Computed values

Crystal	Space group	System	Functional	Remark	Highest optical phonon frequency at Γ [1/cm]
Mg4N2BrI	R-3m, #166	-	DFT (PBEsol)	without LO-TO splitting	517
CoPdNi2	P4/mmm, #123	-	HSE06 hybrid DFT	doubtful: it relaxed to a cell whose proportions differ from the given one's by over 8%; without LO-TO splitting	253
TaRu3Al2	P4/mmm, #123	-	DFT (PBEsol)	without LO-TO splitting	382
Mn2AlB2 MAB phase	-	under biaxial strain of +3% in the (001) plane	HSE06 hybrid DFT	doubtful: it relaxed to a cell whose proportions differ from the given one's by over 8%; without LO-TO splitting	888
Cd2Zn3S2Te3	R3m, #160	under biaxial strain of +0.8% in the (0001) plane	DFT (PBEsol)	without LO-TO splitting	309
Al4CO4	Cmc21	+1% biaxial strain in the (001) plane	r²SCAN+D3(BJ)-ATM	without LO-TO splitting	913
Sr3BAsO3	P63/mmc, #194	-	r2SCAN meta-GGA	without LO-TO splitting	1234
Ca2PbSb2	Immm, #71	-	DFT-LDA	without LO-TO splitting	196
Au2AgSn3In2	C222, #21	same cell size and shape as Au2Ni3AgIn2	SevenNet-l3i5 (machine-learned potential)	without LO-TO splitting	262
SrTiPt2Ga	I-4m2, #119	-	PET-MAD-S 1.6 (machine-learned potential)	without LO-TO splitting	253
In2Al2NP3	Amm2	-	MACE-MPA-0+D3(BJ) (machine-learned potential)	without LO-TO splitting	570
InGa4Sb2As3	R3m, #160	-	DFT (PBEsol)	without LO-TO splitting	250
CIn4Cl6O	R3m, #160	-	rVV10	without LO-TO splitting	2133
BaSrLu2Se6	Cm, #8	-	r2SCAN meta-GGA	without LO-TO splitting	223
Cd2Hg2ZnSe5	R3m	+1.2% biaxial strain in the (10-10) plane	Stillinger-Weber (force field)	without LO-TO splitting	305
BaLaZn3In	P3m1, #156	-	HSE06 hybrid DFT	without LO-TO splitting	164
Ba2GeO4	I4/mmm, #139	-	DFT (PBEsol)	without LO-TO splitting	520
CaNi2Zn2	I4/mmm	-	PET-OMat-S (machine-learned potential)	without LO-TO splitting	253
Li3TaSe2Te2	Cmm2, #35	uniaxial strain ∥ [010]: +1.5%	r²SCAN+D3(BJ)	without LO-TO splitting	406
Nb4Pt	Fmmm, #69	same cell size and shape as Nb4Ni	DFT (PBEsol)	without LO-TO splitting	239
PNSe	I212121, #24	-	MACE-MPA-0 (machine-learned potential)	without LO-TO splitting	909
HfTiOS	R3m	-	DFT (PBEsol)	without LO-TO splitting	409
LaAu4In	F-43m	-	r2SCAN meta-GGA	without LO-TO splitting	186
TaNiCu4	F-43m, #216	same cell size and shape as TaPtCu4	r2SCAN meta-GGA	without LO-TO splitting	385